Simulation summary

Crystal & Symmetry & Method & Mixing enthalpy with respect to Pm GeSi₅N₈ and Pm GeSn₅N₈ [meV per atom] \\
\hline
monoclinic GeSn₃Si₂N₈ & Pm & PBEsol & 67.39 \\